{"compound": "OH-terminated Si(111) (one OH per surface Si atom)", "system": "Mo atom (in Cl2MoO2; bonded to 2 O and 2 Cl, and to 2 O of the surface) of reacted MoO2Cl2 (split into Cl2MoO (on O) and O (on Si)), coverage = 0.87/nm2", "method": "r2SCAN+rVV10", "remark": "an idealized termination; other products may be lower", "minimum bond distance r_min(Mo–O) [Å]": 1.67, "distance from Mo to its farthest bonded O neighbor [Å]": 2.30, "minimum bond distance r_min(Mo–Cl) [Å]": 2.32, "distance from Mo to its farthest bonded Cl neighbor [Å]": 2.43, "closest Mo–O contact distance to the surface [Å]": 2.16, "maximum Mo–O bond distance to the substrate [Å]": 2.39}